{"formula": "silicon (100) (clean p(2×2) asymmetric-dimer starting surface, HCl uptake 0.8 nm⁻²)", "case": "recoil ejection of SiCl from the surface, whole SiCl group kicked along the outward surface normal, 3 Si–Si bonds to the surface, group's Si atom 1.94 Å below the topmost atom, 1.18 nm² cell, 0 K", "xc": "r2SCAN molecular dynamics", "remark": "this method missed its lab check on differences between elements' cohesive energies; the threshold for a recoil of one of its atoms alone could be quite different", "energy threshold for recoil-induced ejection (E_thr) [eV]": 8.94, "threshold recoil energy as a multiple of the removal energy without relaxation": 1.41}
{"formula": "amorphous indium gallium zinc oxide with an atomic ratio of In:Ga:Zn = 2:1:3", "case": "O atom (bonded to 3 In and 1 Zn at 2.01 to 2.36 Å), quenched structure 1, no defects", "xc": "HSE06 on r2SCAN geometries", "remark": "such values missed their lab check; a learned potential made the glass", "NQCC C_Q for ¹⁷O [MHz]": 2.11}
{"formula": "H/Si(001)-(2×1)", "case": "reaction SiHCl3(g) + H* → SiHCl2* + HCl(g) (exchange with a surface group; the two bonds swap partners) at a surface Ge atom next to Ge, surface supercell of 2.36 nm²", "xc": "r2SCAN+rVV10", "transition-state interatomic distance of the Si–Ge bond made in the reaction [Å]": 2.79, "transition-state interatomic distance of the Cl–H bond made in the reaction [Å]": 1.89, "TS bond length of the Si–Cl bond that is cleaved [Å]": 2.85, "TS bond length of the Ge–H bond that is cleaved [Å]": 1.82, "lower bound on ν_imag at the transition state [cm-1]": 528}
{"formula": "reaction [Mn(H2O)6]²⁺ + C2H4NO2⁻ ⇌ [Mn(C2H4NO2)(H2O)4]⁺ + 2 H2O in aqueous solution", "case": "ligand, in any protonation state: glycinate", "xc": "PBE0-D3(BJ)/SMD//B3LYP-D4 with 12 explicit outer waters", "remark": "the same calculation in ωB97M-V/SMD missed its lab check; the method's mean absolute error on like measurements is 2.2 log units", "log10 of the association constant at 25 °C": 6.2}
{"formula": "the aqueous equilibrium [Ir(H2O)6]³⁺ + NH3 ⇌ [Ir(NH3)(H2O)5]³⁺ + H2O", "xc": "LC-ωPBE-D3(BJ)/SMD//B3LYP-D4 with no outer waters", "remark": "the same calculation in ωB97M-V/SMD missed its lab check; the method's mean absolute error on like measurements is 8.8 log units", "log10 of the association constant at 25 °C": 16.2}
{"formula": "wurtzite indium(III) nitride", "sg": "P6_3mc", "case": "Sb incorporated on the In sublattice (Sb_{In})", "xc": "HSE06 + a hydrogenic model with r2SCAN's band mass", "remark": "an unsure finite-size correction; this method missed its lab check", "(+2/+1) double donor level above the valence band [eV]": 0.66, "(+2/+1) double donor level below the conduction band [eV]": 0.02, "(+1/0) donor level above the valence band [eV]": 0.68, "(+1/0) donor level below the conduction band [eV]": 0.00}
{"formula": "amorphous indium gallium zinc oxide with an atomic ratio of In:Ga:Zn = 3:1:1", "case": "O atom (bonded to 1 In and 3 Zn at 1.92 to 2.22 Å), quenched structure 2, no defects", "xc": "LAK on r2SCAN geometries", "remark": "such values missed their lab check; a learned potential made the glass", "NQCC C_Q for ¹⁷O [MHz]": 1.39}
{"formula": "CaPd2As2", "sg": "I4/mmm", "case": "r2SCAN structure", "xc": "r²SCAN", "average Fermi velocity [×10⁵ m/s]": 7.15}
{"formula": "bare W(110) slab", "case": "reaction [C2H3O2]* + MoCl5 → Cl* + [C2H3O2]MoCl4* at a full inhibitor layer of acetic acid (bound by AcOH → C2H3O2* + ½ H2; 7.4 per nm²), A = 1.48 nm², P = 10 Pa", "xc": "transition-state theory on rev-vdW-DF2//r2SCAN+rVV10", "remark": "not checked against measurements; each molecule is taken to wait as the bound ion; the adsorbed precursor is ionized, so this holds only at about one per cell; the product can fall back, so it assumes a further step that takes 1 s; with estimated vibrations", "log₁₀ of the net reaction rate per surface site (s⁻¹) at 250 °C, side reactions ignored": -17.7, "log₁₀ of the net reaction rate per surface site (s⁻¹) at 400 °C, side reactions ignored": -13.9, "log₁₀ of the net reaction rate per surface site (s⁻¹) at 550 °C, side reactions ignored": -13.4}
{"formula": "bare NiAl(110) surface", "case": "surface Ni atom (bonded to 6 Al and 4 Ni, and to Al of the adsorbate; 0.2 Å below the adsorbate-free surface's top heavy atom) beside intact adsorbed Al(NMe2)3, at a coverage of 1.08/nm²", "xc": "r2SCAN+rVV10", "minimum Ni–Al bond length [Å]": 2.39, "length of the longest nickel–aluminum bond [Å]": 2.54, "shortest Ni–Ni bond length [Å]": 2.75, "d_max(Ni–Ni) [Å]": 2.91, "substrate–adsorbate bond distance d(Ni–Al) [Å]": 2.37}
{"formula": "gas-phase dissociative electron attachment e⁻ + SiMe3(iBu) → SiMe2(iBu)⁻ + CH3", "xc": "r2SCAN-D4//ωB97X-D3(BJ)", "remark": "not checked against measurements", "thermochemical threshold at 0 K [eV]": 2.79}
{"formula": "gaseous VO(NH2)3⁺", "case": "doublet, cation of: triamidooxovanadium", "xc": "ωB97X-D3(BJ)", "r(V-O) [Å]": 1.532, "distance from the V centre to the nearest ligand N atom [Å]": 1.813, "maximum centre-to-ligand V–N distance [Å]": 1.988, "smallest ∠(N–V–N) [deg]": 105, "max. bond angle N-V-N [deg]": 118, "smallest N–V–O bond angle [deg]": 106}
{"formula": "Cu (copper)", "sg": "Fm-3m", "case": "Cu vacancy pair", "xc": "r²SCAN", "remark": "this method missed its lab check on diffusion in compounds, but not in pure metals", "diffusion barrier [eV]": 0.52, "activation energy for diffusion, including defect formation and migration [eV]": 2.79}
{"formula": "Pca2_1 HfO2 (011) slab in vacuum (4 cation layers)", "case": "polar axis [001], (1×2) surface cell of 74 Å², 1 O²⁻ per cell transferred from the P− to the P+ surface, signs refer to the as-cut polarization", "xc": "LDA on r2SCAN+rVV10 geometries", "remark": "not checked against measurements; the film left that phase as it relaxed, and what it became depends on the search", "surface excess energy per unit area relative to the parent crystal, averaged over both sides [J/m²]": 1.671, "E_rel (reference: bulk monoclinic P21/c) [meV per cation]": 1016.8, "energy change ΔE on adding charges to the faces of the bare film, per pair (negative if exothermic) [eV]": -3.031, "vacuum level step across the film (positive-polarization side minus negative-polarization side) [eV]": 0.73}
{"formula": "the reaction SiCl2I2* → SiClI2* + Cl* on Si-terminated NbSi2(10-12)", "xc": "harmonic transition-state theory on rev-vdW-DF2", "remark": "this method missed its lab check on barriers; only an estimate, as no saddle converged", "log10(k_1/s⁻¹), forward step, T = 200 °C": 10.1, "log10(k_1/s⁻¹), forward step, T = 300 °C": 10.5, "log10(k_1/s⁻¹), forward step, T = 400 °C": 10.8, "log10 of the reverse rate coefficient in s⁻¹ per surface site at 300 °C, for unit coverages of the reacting species": -2.3, "log10 of the reaction probability per incident gas molecule at 300 °C": -1.1}
{"formula": "amorphous In-Ga-Zn oxide (In:Ga:Zn = 1:3:6)", "case": "Zn atom (bonded to 4 O at 1.92 to 2.27 Å), defect-free, quenched sample 1", "xc": "LAK on r2SCAN geometries", "remark": "such values missed their lab check; a learned potential made the glass", "C_Q(⁶⁷Zn) [MHz]": 34.5}